Calculated properties

r2SCAN run on VRhGa (space group P63/mmc, hexagonal) finished: plasma frequency = 3.44 eV, rms Fermi velocity = 3.30 ×10⁵ m/s, resistivity times mean free path = 14.6 ×10⁻¹⁶ Ω m², lowest plasma frequency = 1.75 eV, highest plasma frequency = 4.02 eV, resistivity times mean free path along best axis = 11.0 ×10⁻¹⁶ Ω m²
r2SCAN run on Th5Ge4As (space group I4/m, tetragonal) finished: plasma frequency = 2.77 eV, rms Fermi velocity = 5.09 ×10⁵ m/s, resistivity times mean free path = 32.9 ×10⁻¹⁶ Ω m², lowest plasma frequency = 2.73 eV, highest plasma frequency = 2.85 eV, resistivity times mean free path along best axis = 30.5 ×10⁻¹⁶ Ω m²
r2SCAN run on Cu6GeTaS8 (space group P63mc) finished: plasma frequency = 1.53 eV, rms Fermi velocity = 1.99 ×10⁵ m/s, resistivity times mean free path = 42.7 ×10⁻¹⁶ Ω m², lowest plasma frequency = 1.27 eV, highest plasma frequency = 1.65 eV, resistivity times mean free path along best axis = 36.8 ×10⁻¹⁶ Ω m²
r2SCAN run on Y2MgRh4Si3 (space group P-4m2, tetragonal) finished: plasma frequency = 3.85 eV, rms Fermi velocity = 3.83 ×10⁵ m/s, resistivity times mean free path = 14.7 ×10⁻¹⁶ Ω m², lowest plasma frequency = 3.35 eV, highest plasma frequency = 4.08 eV, resistivity times mean free path along best axis = 12.7 ×10⁻¹⁶ Ω m²
r2SCAN run on MnNiPdAl (space group I-4m2, tetragonal) finished: plasma frequency = 6.75 eV, rms Fermi velocity = 7.94 ×10⁵ m/s, resistivity times mean free path = 9.30 ×10⁻¹⁶ Ω m², lowest plasma frequency = 6.06 eV, highest plasma frequency = 7.97 eV, resistivity times mean free path along best axis = 6.15 ×10⁻¹⁶ Ω m²
r2SCAN run on La3RhPd2In2Sn (space group Amm2, orthorhombic) finished: plasma frequency = 3.04 eV, rms Fermi velocity = 3.45 ×10⁵ m/s, resistivity times mean free path = 20.2 ×10⁻¹⁶ Ω m², lowest plasma frequency = 2.97 eV, highest plasma frequency = 3.14 eV, resistivity times mean free path along best axis = 18.0 ×10⁻¹⁶ Ω m²
r2SCAN run on Sr2AgSn (space group P4/mmm, tetragonal) finished: plasma frequency = 3.59 eV, rms Fermi velocity = 5.91 ×10⁵ m/s, resistivity times mean free path = 25.0 ×10⁻¹⁶ Ω m², lowest plasma frequency = 2.58 eV, highest plasma frequency = 5.04 eV, resistivity times mean free path along best axis = 15.0 ×10⁻¹⁶ Ω m²
r2SCAN run on Pd2ZrAl (space group P63/mmc) finished: plasma frequency = 4.54 eV, rms Fermi velocity = 4.42 ×10⁵ m/s, resistivity times mean free path = 11.5 ×10⁻¹⁶ Ω m², lowest plasma frequency = 3.80 eV, highest plasma frequency = 4.87 eV, resistivity times mean free path along best axis = 10.2 ×10⁻¹⁶ Ω m²
r2SCAN run on Y3Rh7Zn2 (space group R-3m) finished: plasma frequency = 2.30 eV, rms Fermi velocity = 2.28 ×10⁵ m/s, resistivity times mean free path = 23.9 ×10⁻¹⁶ Ω m², lowest plasma frequency = 1.98 eV, highest plasma frequency = 2.44 eV, resistivity times mean free path along best axis = 20.9 ×10⁻¹⁶ Ω m²
r2SCAN run on MoGaAl (space group P1, triclinic) finished: plasma frequency = 1.74 eV, rms Fermi velocity = 2.64 ×10⁵ m/s, resistivity times mean free path = 45.5 ×10⁻¹⁶ Ω m², lowest plasma frequency = 1.55 eV, highest plasma frequency = 1.94 eV, resistivity times mean free path along best axis = 35.8 ×10⁻¹⁶ Ω m²
r2SCAN run on YFeAl4 (space group Pmma, orthorhombic) finished: plasma frequency = 2.33 eV, rms Fermi velocity = 3.16 ×10⁵ m/s, resistivity times mean free path = 31.4 ×10⁻¹⁶ Ω m², lowest plasma frequency = 1.91 eV, highest plasma frequency = 2.78 eV, resistivity times mean free path along best axis = 21.5 ×10⁻¹⁶ Ω m²
r2SCAN run on Mo3Zn3C (space group Fd-3m, cubic) finished: plasma frequency = 1.17 eV, rms Fermi velocity = 2.65 ×10⁵ m/s, resistivity times mean free path = 98.4 ×10⁻¹⁶ Ω m²